Formula; Symmetry; Functional; Remark; Highest phonon wavenumber at q = 0 (without LO–TO splitting) [cm-1]
Mg3In2; #164; DFT-PBEsol; without LO-TO splitting; 210